Calculations on Ni_i[0] in cubic Ni23B6 [Fm-3m, #225] (29-atom supercell) with DFT (PBE) (remark: doubtful) yield a density of states within about 0.4 eV of the Fermi level of 1.007 states/eV per atom and a spin polarisation near the Fermi level of -2.58 %.
With DFT (PBE), we obtain for SiGe [Iba2] (remark: doubtful) a density of states within about 0.4 eV of the Fermi level of 0.152 states/eV per atom.
With DFT (PBEsol), we obtain for Ga_Sn (12-fold site) in orthorhombic Sn2Cd3Ag3 [Pmm2, #25] (dopant: Ga, 12.5%) a density of states within about 0.4 eV of the Fermi level of 0.318 states/eV per atom.
With r2SCAN meta-GGA, we obtain for cubic BiHgCa [F-43m, #216] a density of states within about 0.4 eV of the Fermi level of 0.531 states/eV per atom.
With r2SCAN meta-GGA, we obtain for orthorhombic Sn3Ag2CdSc3 [Amm2, #38] (remark: doubtful) a density of states within about 0.4 eV of the Fermi level of 0.439 states/eV per atom.
Calculations on cubic ZnMg3Se4 [Pm-3m, #221] with DFT (PBE) (remark: doubtful) yield a density of states within about 0.4 eV of the Fermi level of 0.064 states/eV per atom.
With DFT-LDA, we obtain for monoclinic Pt2Ni4GeSi5 [Pm, #6] a density of states within about 0.4 eV of the Fermi level of 0.289 states/eV per atom.
Calculations on orthorhombic NbTa2C3 [Immm, #71] with DFT (PBE) yield a density of states within about 0.4 eV of the Fermi level of 0.334 states/eV per atom.